Computed values

Q: What does HSE give for HfScZn2 in Fm-3m, cubic (at the lattice parameters of HfTiZn2)?
A: The calculated energy band gap is 0.00 eV.